Simulation summary

Mg6SeS2Te3 in P31m (-0.5% biaxial strain in the (0001) plane) was studied in HSE06, where its calculated electronic band gap equals 2.4 eV.
Within HSE06, In₃Rh₄Sc in No. 166 is found to have a lowest Γ-point phonon frequency excluding acoustic modes (imaginary reported as negative) of 100.5 cm-1.
Ta3WCo8 in R3m (spins ferromagnetic) was studied in PBEsol, where its net spin moment equals 0.2 μ_B/atom.
NbRu3O8 in C2/m (at 20 GPa) was studied in r2SCAN, where its mean atomic volume equals 10 Å3/atom.
Within vdW-DF3-opt2, Bi₄Cu₂Mg₂Ba₃ in No. 164 is found to have a lowest Γ-point phonon frequency excluding acoustic modes (imaginary reported as negative) of 32.37 cm-1.
Within rVV10, fcc Xe in Fm-3m is found to have a mean atomic volume of 54 Å3/atom.
VRuCoSi3 in Pmm2 was studied in HSE06, where its near-Fermi-level density of states (DOS, window half-width ≈ 0.2 eV) equals 0.358 states/eV per atom.
Within r2SCAN, CsCl-type RuSc is found to have a bulk modulus of 152 GPa.
β-Y2Si2O7 in C2/m (at 3 GPa) was studied in r2SCAN, where its calculated electronic band gap equals 5.5 eV.
Experimentally, CO2 (Pa-3) has a Young's modulus of 13.12 GPa (solid, 80 K). Within BEEF-vdW, CO2 in Pa-3 is found to have a Voigt–Reuss–Hill shear modulus of 4.27 GPa, a Hill Young's modulus EH of 11.18 GPa, an elastic stiffness coefficient c11 of 13.55 GPa, an elastic stiffness coefficient c12 of 7.83 GPa and an elastic stiffness coefficient c44 of 5.59 GPa.
Within LDA, Cd2Sn3O8 in C2/m (remark: doubtful) is found to have a hole effective mass (harmonic mean over directions) of 3.334 m0.
Sn₄AlIn₃ in No. 65 was studied in PBEsol, where its mean atomic volume equals 25 Å3/atom.
Within LDA, TaC₂ in No. 191 is found to have a ΔEf of 1.3 eV atom⁻¹.
Cu₂Cr in No. 139 was studied in r2SCAN, where its near-Fermi-level density of states (DOS, window half-width ≈ 0.4 eV) equals 0.364 states/eV per atom and its maximum atom-resolved spin moment equals 3.383 μ_B.
Ba2PbS3 in P-3m1 was studied in PBEsol, where its ΔEf equals -1.6 eV atom⁻¹.
Within r2SCAN+D3(BJ)-ATM, BiZr₆Ti in No. 147 is found to have a near-Fermi-level density of states (DOS, window half-width ≈ 0.4 eV) of 1.278 states/eV per atom and an energy difference ΔE with respect to the Pm-3 ordered configuration of -0.634 meV atom⁻¹.